Ta₂Se₃S₃ [Pm] by OFR2 (remark: doubtful: it includes the strain energy of another functional's geometry) -> energy of mixing ΔE_mix (reference states: TaSe₃ and TaS₃, both in space group P21/m) 9.962 meV per atom
Ta₄Se₉S₃ [Pm] by OFR2 (remark: doubtful: it includes the strain energy of another functional's geometry) -> energy of mixing ΔE_mix (reference states: TaSe₃ and TaS₃, both in space group P21/m) 7.553 meV per atom